Simulation summary

## the reaction MoCl* → Mo* + Cl* on Mo(321)
harmonic transition-state theory on rev-vdW-DF2 results
remark: this method missed its lab check on barriers
log10(k1/s⁻¹), forward step, T = 200 °C: 10.2
log10(k1/s⁻¹), forward step, T = 300 °C: 10.7
log10(k1/s⁻¹), forward step, T = 400 °C: 11.0
log10 of the reverse rate coefficient in s⁻¹ per surface site at 300 °C, for unit coverages of the reacting species: 9.8

## surface decomposition of SiCl3I* to SiCl2I* + Cl* on the Si termination of NbSi2(10-12)
harmonic transition-state theory on RPBE//rev-vdW-DF2 results
remark: further bonds break past the saddle; the reactant is unbound in this method, so this means little
log10(k1/s⁻¹), forward step, T = 200 °C: 6.2
log10(k1/s⁻¹), forward step, T = 300 °C: 7.4
log10(k1/s⁻¹), forward step, T = 400 °C: 8.3

## elementary step CNH2* → NH2* + C* on Mo3Si(110) with Si termination
harmonic transition-state theory on r2SCAN+rVV10//rev-vdW-DF2 results
remark: the same calculation in rev-vdW-DF2 missed its lab check on barriers
log10(k1/s⁻¹), forward step, T = 200 °C: 0.2
log10(k1/s⁻¹), forward step, T = 300 °C: 2.5
log10(k1/s⁻¹), forward step, T = 400 °C: 4.2
log10 of the reverse rate coefficient in s⁻¹ per surface site at 300 °C, for unit coverages of the reacting species: 2.1

## PtCl2(CO)2* → PtCl2(CO)* + CO* step on the Si-terminated PtSi(011) surface, indexed with b < a < c
harmonic transition-state theory on r2SCAN+rVV10//rev-vdW-DF2 results
remark: the same calculation in rev-vdW-DF2 missed its lab check on barriers; a pose with a barely broken bond is lower; it probably has a faster way to split; only an estimate, as no saddle converged
log10(k1/s⁻¹), forward step, T = 200 °C: 12.2
log10(k1/s⁻¹), forward step, T = 300 °C: 12.3
log10(k1/s⁻¹), forward step, T = 400 °C: 12.4

## *SiF2N(CH3)2 → *SiFN(CH3)2 + *F on the Co/Si-terminated CoSi(100) facet
harmonic transition-state theory on rev-vdW-DF2 results
remark: this method missed its lab check on barriers
log10(k1/s⁻¹), forward step, T = 200 °C: 1.0
log10(k1/s⁻¹), forward step, T = 300 °C: 3.0
log10(k1/s⁻¹), forward step, T = 400 °C: 4.4
log10 of the reverse rate coefficient in s⁻¹ per surface site at 300 °C, for unit coverages of the reacting species: 9.9

## reaction Al(N(CH3)2)(dmap)* → Al(N(CH3)2)* + dmap* on Al/Ni-terminated NiAl(110), dmap: 1-dimethylamino-2-propoxide
harmonic transition-state theory on RPBE//rev-vdW-DF2 results
remark: a much lower path may exist; DFT didn't follow the whole path
log10(k1/s⁻¹), forward step, T = 200 °C: -2.8
log10(k1/s⁻¹), forward step, T = 300 °C: 0.2
log10(k1/s⁻¹), forward step, T = 400 °C: 2.3
log10 of the reverse rate coefficient in s⁻¹ per surface site at 300 °C, for unit coverages of the reacting species: 6.3

## BH2Cl* → BH2* + Cl* on Rh(211)
harmonic transition-state theory on RPBE//rev-vdW-DF2 results
log10(k1/s⁻¹), forward step, T = 200 °C: 10.1
log10(k1/s⁻¹), forward step, T = 300 °C: 10.6
log10(k1/s⁻¹), forward step, T = 400 °C: 11.0
log10 of the reverse rate coefficient in s⁻¹ per surface site at 300 °C, for unit coverages of the reacting species: 2.9
log10 γ at 300 °C, γ = reaction probability per gas-surface collision: 0.0

## elementary step Ru(C2H5)(CO)2* + * → Ru(C2H5)(CO)* + CO* on Ru(10-15)
harmonic transition-state theory on optB88-vdW//rev-vdW-DF2 results
remark: the same calculation in rev-vdW-DF2 missed its lab check on barriers
log10(k1/s⁻¹), forward step, T = 200 °C: 12.6
log10(k1/s⁻¹), forward step, T = 300 °C: 12.7
log10(k1/s⁻¹), forward step, T = 400 °C: 12.7
log10 of the reverse rate coefficient in s⁻¹ per surface site at 300 °C, for unit coverages of the reacting species: 12.0